First-principles data

Within r2SCAN, SrCaLa$_{4}$In$_{2}$N$_{2}$ (I4/mmm) (+1.2% uniaxial deformation along [110]) (remark: without LO-TO splitting) is found to have a highest zone-center phonon of 379 cm-1.
Within r2SCAN, SbInF6 (R-3) (remark: doubtful; without LO-TO splitting) is found to have a highest zone-center phonon of 539 cm-1.